Simulation summary

Sn5Se2Te3 in R-3m, +2.4% uniaxial strain along [0001]
functional: PBEsol
cell volume per atom: 29 A^3/atom

monoclinic ZrTi3O8 in Cm, -1% equibiaxial strain in (100)
functional: PBE
cell volume per atom: 13 A^3/atom

monoclinic Hf3Ti2MoN6 in Pm
functional: MACE-MPA-0 (machine-learned potential)
cell volume per atom: 11 A^3/atom

orthorhombic SnGeSi2O8 in Cmmm, -1.6% equibiaxial strain in (001)
functional: PBE
cell volume per atom: 9 A^3/atom

monoclinic Mg4ZrTiO8 in C2/m
functional: SevenNet-l3i5 (machine-learned potential)
cell volume per atom: 12 A^3/atom

Cr3SnN in R-3m, -1% biaxial strain in the (11-20) plane
functional: CHGNet 0.3.0 (machine-learned potential)
cell volume per atom: 12 A^3/atom

tetragonal Cd2SSe in P-4m2
functional: CHGNet 0.3.0 (machine-learned potential)
cell volume per atom: 28 A^3/atom

cubic Ta6FeNi in Pm-3
functional: SevenNet-l3i5 (machine-learned potential)
cell volume per atom: 17 A^3/atom

orthorhombic Mo2C in Pbcn
functional: PBE
cell volume per atom: 12 A^3/atom

rhombohedral Zr2Ti4NbN7 in R-3m, +0.5% equibiaxial strain in (0001)
functional: PBE
cell volume per atom: 11 A^3/atom

orthorhombic VTa3Si4 in Pmm2
functional: LDA
cell volume per atom: 15 A^3/atom

rhombohedral CsInPb2F6 in R3
functional: PBEsol
cell volume per atom: 20 A^3/atom